First-principles data

optB88-vdW//r2SCAN+rVV10 predicts that the reaction Ru(tmm)(CO)3 → Ru(tmm)(CO)2* + CO (Ru(tmm)(CO)3 = tricarbonyl(trimethylenemethane)ruthenium) at a full inhibitor layer of octylphosphonic acid (bound by OctPO3H2 + OH* → PC8H18O3* + H2O; 0.7 per nm²) on methylated amorphous SiO2 (a model of SiOCH), with 2.8 Si-CH3 and 1.4 OH per nm² (1.45 nm² cell) (remark: not checked against measurements; a spectator ligand has slipped on or left its metal; from a constrained structure, not a true saddle; one patch of a glass that a learned potential made; the constraint may raise the top; the slab may have a lower form; the true top may be higher) has a transition-state energy relative to the separated reactants of 1.43 eV, an activation energy from the adsorbed state of 2.31 eV and an ETS(inhibited) − ETS(uninhibited), each at its best site of 0.48 eV.

rev-vdW-DF2 on r2SCAN+rVV10 geometries gives the reaction Hf-O + H2O → Hf-OH + H-O of one molecule with one Hf-O bond in vitreous HfO₂ (at one 2.08 Å bond picked for a low transition state, with the attacked Hf bonded to 6 O, and the leaving O to 3 Hf at angles of 106° and 147° to the bond) (remark: barely checked against measurements; a learned potential made the glass; other bonds change too; probably about 0.2 eV too low, to judge by coupled cluster on molecules; the search is unsure in glasses with a metal; the attacked bond doesn't fully break) a TS energy (relative to the isolated molecule and bare glass) of -0.50 eV and an activation energy relative to the molecule's lowest-energy state next to the bond of 0.59 eV.

PBE0-D3(BJ) on r2SCAN+rVV10 geometries predicts that the reaction Si-H + H2S → Si-SH + H2 of one molecule with one Si-H bond in hydrogenated silicon nitride glass (SiN:H, H atomic fraction 20%) represented by Si₄₄N₆₂H₂₆ (at one 1.47 Å bond picked for a low transition state, with the attacked Si bonded to 1 H and 3 N, and the leaving H to 1 Si) (remark: barely checked against measurements; the glass is a bond-switching model; other bonds change too; probably about 0.2 eV too low, to judge by coupled cluster on molecules) has a TS energy (relative to the isolated molecule and bare glass) of 1.30 eV and an activation energy relative to the molecule's lowest-energy state next to the bond of 2.10 eV.

r2SCAN+rVV10 gives the reaction [C5H14NSi]* + Ta(NMe2)5 → NMe2* + [C5H14NSi]Ta(NMe2)4* (Ta(NMe2)5 = pentakis(dimethylamido)tantalum) at a full inhibitor layer of (dimethylamino)trimethylsilane (bound by SiMe3(NMe2) → SiC5H14N* + ½ H2; 1.9 per nm²), less one molecule per cell, on bare ruthenium(0001) (1.57 nm² cell) (remark: not checked against measurements; from a constrained structure, not a true saddle) a transition-state energy relative to the separated reactants of 1.98 eV and an activation energy from the adsorbed state of 3.44 eV.

r2SCAN+rVV10 gives the reaction WCl5 → WCl4* + Cl* at a full inhibitor layer of bis(dimethylamino)dimethylsilane (bound by SiMe2(NMe2)2 → SiC4H12N* + C2H6N*; 1.3 per nm²) on bare tungsten(110) (1.48 nm² cell) (remark: not checked against measurements; the top may be a constrained point on the way into the layer) a transition-state energy relative to the separated reactants of -1.45 eV.

HSE06-D3(BJ)//r2SCAN+rVV10 gives the reaction N-H* + WF6 → N-WF5* + HF at a full inhibitor layer of acetic acid (bound by AcOH + NH2* → C2H3O2* + NH3; 4.3 per nm²) on a-Si₃N₄ with an areal density of 4.3 per nm² for NH₂ and 4.3 per nm² for NH (1.16 nm² cell) (remark: not checked against measurements; its edge-sharing tetrahedra may be unusually reactive; one patch of a glass that a learned potential made; the slab has a lower form) a transition-state energy relative to the separated reactants of 0.77 eV, an activation energy from the adsorbed state of 1.27 eV, an ETS(inhibited) − ETS(uninhibited), each at its best site of 1.41 eV, an energy of the adsorbed products relative to the separated reactants of -0.61 eV and an energy of the separated products relative to the separated reactants of -0.20 eV.

r2SCAN+rVV10 predicts that the reaction [C2F3O2]* + HfCp(NMe2)3 → NMe2* + [C2F3O2]Hf(C5H5)(NMe2)2* (HfCp(NMe2)3 = (cyclopentadienyl)tris(dimethylamido)hafnium) at a full inhibitor layer of CF3COOH (bound by CF3COOH → C2O2F3* + ½ H2; 6.1 per nm²), less one molecule per cell, on bare copper(111) (1.48 nm² cell) (remark: not checked against measurements; from a constrained structure, not a true saddle) has a transition-state energy relative to the separated reactants of 0.87 eV.

r2SCAN+rVV10 predicts that the reaction O-[C3H9Si]* + MoCp2H2 → O-MoH(C5H5)2* + [C3H9Si]H (MoCp2H2 = bis(cyclopentadienyl)dihydridomolybdenum) at a full inhibitor layer of (dimethylamino)trimethylsilane (bound by SiMe3(NMe2) + H* → SiC3H9* + C2H7N; 2.7 per nm²) on amorphous Al₂O₃ with 7.2 OH/nm² (1.11 nm² cell) (remark: not checked against measurements; from a constrained structure, not a true saddle; one patch of a glass that a learned potential made; the slab has a lower form) has a transition-state energy relative to the separated reactants of 2.82 eV and an activation energy from the adsorbed state of 3.46 eV.

optB88-vdW//r2SCAN+rVV10 gives the reaction O-[C3H9Si]* + Ru(EtCp)2 → O-Ru(EtCp)* + [C3H9Si]EtCp (Ru(EtCp)2 = bis(ethylcyclopentadienyl)ruthenium) at a full inhibitor layer of (dimethylamino)trimethylsilane (bound by SiMe3(NMe2) + H* → SiC3H9* + C2H7N; 3.4 per nm²), less one molecule per cell, on amorphous TiO₂ with 4.1 OH/nm² (1.46 nm² cell) (remark: not checked against measurements; one patch of a glass that a learned potential made) a transition-state energy relative to the separated reactants of 2.94 eV, an activation energy from the adsorbed state of 4.15 eV, an energy of the adsorbed products relative to the separated reactants of 1.90 eV and an energy of the separated products relative to the separated reactants of 2.56 eV.

optB88-vdW//r2SCAN+rVV10 predicts that the reaction CoCp2 → C10H9Co* + H* (by C-H scission; CoCp2 = bis(cyclopentadienyl)cobalt) at a full inhibitor layer of (dimethylamino)trimethylsilane (bound by SiMe3(NMe2) → SiC5H14N* + ½ H2; 2.0 per nm²) on bare Co(0001) (1.47 nm² cell) (remark: not checked against measurements; the inhibitors move aside, over an unknown barrier) has a transition-state energy relative to the separated reactants of -0.44 eV and an ETS(inhibited) − ETS(uninhibited), each at its best site of 0.58 eV.

ωB97M-V//r2SCAN+rVV10 gives the reaction O-H* + Hf(NMe2)4 → O-Hf(NMe2)3* + HNMe2 (Hf(NMe2)4 = tetrakis(dimethylamido)hafnium) at a full inhibitor layer of aniline (bound by aniline + OH* → C6H6N* + H2O; 3.9 per nm²), less one molecule per cell, on amorphous Ta₂O₅ with 4.7 OH/nm² (1.27 nm² cell) (remark: not checked against measurements; from a constrained structure, not a true saddle; one patch of a glass that a learned potential made; the slab has a lower form; the top may be a constrained point on the way into the layer) a transition-state energy relative to the separated reactants of -0.87 eV.

optB88-vdW//r2SCAN+rVV10 predicts that the reaction [C4H9S]* + MoO2Br2 → Br* + [C4H9S]MoO2Br at a full inhibitor layer of butanethiol (bound by BuSH → C4H9S* + ½ H2; 5.6 per nm²) on bare TiN(100) (1.78 nm² cell) (remark: not checked against measurements; from a constrained structure, not a true saddle; the reference layer relaxed to a lower form; the top may be a constrained point on the way into the layer) has a transition-state energy relative to the separated reactants of 1.46 eV.